DFT results

We ran r²SCAN+rVV10 on the 193Ir Mössbauer spectrum of monoclinic SnIrTe4 in #12 and found that its Ir Mössbauer shift δ (w.r.t. Ir metal) is -0.80 mm/s.
We ran r2SCAN on the 193Ir Mössbauer spectrum of monoclinic Sr3Ir2C in #15 and found that its Ir Mössbauer shift δ (w.r.t. Ir metal) is 1.96 mm/s.
We ran r2SCAN on the 193Ir Mössbauer spectrum of tetragonal SrIrPtGa2 in #129 and found that its Ir Mössbauer shift δ (w.r.t. Ir metal) is -0.23 mm/s.
When the 193Ir Mössbauer spectrum of PdRhIrO6 in P-31c is calculated with r2SCAN, the Ir Mössbauer shift δ (w.r.t. Ir metal) is -0.10 mm/s.